Simulation summary

| Compound | Case | Theory | Shortest O–H distance between the molecule and an inhibitor (O in the molecule, H in the inhibitor) [Å] | z-position of the precursor Ru relative to the top heavy atom of the undisturbed layer [Å] | net charge of the adsorbed molecule by Bader charge analysis [e] |
|---|---|---|---|---|---|
| Ru(0001) (clean surface) | tricarbonyl(2,3-dimethylbutadiene)ruthenium adsorbed on a full inhibitor layer of 3-hexyne (bound by hexyne → C6H9* + ½ H2; 3.2 per nm²), 1.57 nm² surface unit cell | r2SCAN+rVV10 | 2.54 | 2.8 | -0.01 |